C_Si substitutional defect at the Σ5 (310)[001] symmetric tilt GB in CoSi2 (fluorite), substituting for Si 2.5 Å from the boundary plane, one solute atom per 0.89 nm²
functional: r2SCAN
remark: not checked against measurements
segregation energy relative to a substitutional site in bulk CoSi2 (negative = favorable segregation): -0.69 eV

Ti substituting for Si at the coincidence interface of Si-terminated CoSi2(111) with β-Si3N4(0001), substituting for Si 0.7 Å from the interface plane, one solute atom per 0.49 nm², matched at 4:1 surface cells, rotated by 0°, Si3N4 strained by -1.2% and -1.2%
functional: r2SCAN
remark: not checked against measurements; an idealized interface, with no sites tried inside the Si3N4
segregation energy relative to a substitutional site in bulk CoSi2 (negative = favorable segregation): -0.33 eV

B-for-Si substitution at the Ru(0001)/Si-terminated CoSi2(111) CSL interface, one solute atom per 0.86 nm², matched at 7:13 surface cells, rotated by 5.2°, Ru strained by 2% and 2%
functional: r2SCAN
remark: not checked against measurements; an idealized interface, with no sites tried inside the Ru
ΔE_seg for the lowest-energy segregation site, bulk CoSi2 substitutional reference (negative = attractive): -1.11 eV

Co-for-Si substitution at the Si-terminated CoSi2(111)/N-terminated TaN(0001) (WC-type) CSL interface, one antisite atom per 0.86 nm², matched at 7:12 surface cells, rotated by 10.9°, TaN strained by -2.2% and -2.2%
functional: RPBE
remark: not checked against measurements; an idealized interface, with no sites tried inside the TaN; a lower structure may exist; the clean interface may be only metastable; the antisite atom relaxes over 1 Å off that site
ΔE_seg for the lowest-energy segregation site, bulk CoSi2 substitutional reference (negative = attractive): -0.54 eV

C-for-Si substitution at the Ti(0001)/Si-terminated CoSi2(111) CSL interface, substituting for Si 0.6 Å from the interface plane, towards the Ti, one solute atom per 0.86 nm², matched at 7:12 surface cells, rotated by 10.9°, Ti strained by -2.2% and -2.2%
functional: r2SCAN
remark: not checked against measurements; an idealized interface, with no sites tried inside the Ti; the partner has distorted; the host has moments that may be an artifact; the interface was relaxed in a higher electronic state; the solute relaxes over 1 Å off that site
segregation energy relative to a substitutional site in bulk CoSi2 (negative = favorable segregation): -2.64 eV

Co on the Si site at the Si-terminated CoSi2(111)/Si-terminated 3C-SiC(111) coincidence interface, substituting on the most open Si site, one antisite atom per 1.10 nm², matched at 9:13 surface cells, rotated by 13.9°, SiC strained by 1.5% and 1.5%
functional: r2SCAN
remark: not checked against measurements; an idealized interface, with no sites tried inside the SiC; the antisite atom relaxes over 1 Å off that site
segregation energy relative to a substitutional site in bulk CoSi2 (negative = favorable segregation): 0.47 eV

S substituting for Si at the coincidence interface of Si-terminated CoSi2(111) with bcc Ta(110), one solute atom per 1.22 nm², matched at 5:8 surface cells, rotated by 24.7°, Ta strained by 0.5% and -1.5%
functional: r2SCAN
remark: not checked against measurements; an idealized interface, with no sites tried inside the Ta
ΔE_seg for the lowest-energy segregation site, bulk CoSi2 substitutional reference (negative = attractive): -0.95 eV

B substituting for Si at the coincidence interface of Si-terminated CoSi2(111) with two sheets of graphene, one solute atom per 1.10 nm², matched at 3:7 surface cells, rotated by 10.9°, graphene strained by 0.1% and 0.1%
functional: RPBE+D4
remark: not checked against measurements; an idealized interface, with no sites tried inside the graphene
ΔE_seg for the lowest-energy segregation site, bulk CoSi2 substitutional reference (negative = attractive): -0.50 eV